First-principles data

Within AM05, Sr2ZrNbO6 (space group P4/mmm, #123) is found to have a formation energy per atom of -3.16 eV per atom.
Within PBE, LiHgC12 (space group P6/mmm, #191) is found to have a formation energy per atom of -0.12 eV per atom.
Within PBEsol, FeCoTe2 (space group Imm2, #44) is found to have a formation energy per atom of -0.06 eV per atom.
ordered Ga0.5Al0.5P (space group P-4m2, #115) was studied in PET-OMat-S (machine-learned potential), where its formation energy per atom equals -0.52 eV per atom.
Within PBE, Cs3NbAl2B3 (space group P-62m, #189) is found to have a formation energy per atom of 0.77 eV per atom.
Within PET-OMAD-S (machine-learned potential), ordered In0.2Al0.8Sb (space group R3m, #160) is found to have a formation energy per atom of -0.10 eV per atom.
TiGe (space group P4/nmm, #129) was studied in PET-OMat-S (machine-learned potential), where its formation energy per atom equals -0.42 eV per atom.
AuInSi (space group I4mm) was studied in PET-OMat-S (machine-learned potential), where its formation energy per atom equals 0.17 eV per atom.
Within MACE-MPA-0 (machine-learned potential), C40 CrSi2 (space group P6222, #180) is found to have a formation energy per atom of -0.32 eV per atom. In experiments on it, the formation enthalpy is -0.334 eV/atom (298 K).
Within SevenNet-0 (machine-learned potential), MgSnGe2N4 (space group Cm, #8) is found to have a formation energy per atom of -0.11 eV per atom.
BiSbCl (space group Cm, #8) was studied in LDA (remark: doubtful: it includes the strain energy of another functional's geometry), where its formation energy per atom equals -0.39 eV per atom.
Within r2SCAN+rVV10, HfZr2S3Se3 (space group P3m1, #156) (remark: doubtful: it includes the strain energy of another functional's geometry) is found to have a formation energy per atom of -1.72 eV per atom.